Simulation summary

IrFe₂V (space group P4/mmm) by r²SCAN => universal elastic anisotropy index 1.7